Compound & Method & Remark & Result \\
\hline
TlF$_3$(010) (Pnma)/Ga$_2$O$_3$(100) (C2/m) heterojunction & r2SCAN+rVV10 with HSE06 band edges & - & valence offset (film less substrate) -2.67 eV; conduction offset (film less substrate) -3.60 eV \\
InI(001) (Cmcm)/BN(0001) (P6$_3$/mmc) & r2SCAN+rVV10 & - & work of separation 0.255 J/m²; shortest distance across 3.56 Å; interface dipole 0.340 eV \\
InSe(0001) (R3m)/CuAlO$_2$(01-12) (R-3m) & r2SCAN+rVV10 & - & work of separation 0.331 J/m²; shortest distance across 2.99 Å; interface dipole 0.0219 eV \\
Fm-3m HfN(100) on P63/mmc Ti(10-10) & r2SCAN+rVV10 & - & work of separation 3.54 J/m²; shortest distance across 2.17 Å; contact potential -1.76 eV \\
GeF$_2$(100) (P2$_1$2$_1$2$_1$)/NdRhO$_3$(100) (Pnma) & r2SCAN+rVV10 & - & work of separation 1.55 J/m²; shortest distance across 1.85 Å; interface dipole 0.567 eV \\
Pm-3m RuAl(111) on Pnma SrTa2O6(101) & r2SCAN+rVV10 & this method failed a lab check: work of separation & work of separation 1.28 J/m² \\
Te in Cu at 600 K & r2SCAN & - & free energy of segregation to grain boundaries -0.972 eV; segregation energy at the deepest site -1.24 eV; volume added per dissolved atom 13.4 Å³ \\
CuAl(11-2) (C2/m) contact to As$_2$Se$_3$(010) (P2$_1$/c) & r2SCAN+rVV10 with HSE06 band edges & this method failed a lab check: a barrier's change between two metals on one substrate & electron barrier 1.18 eV; hole barrier 0.785 eV \\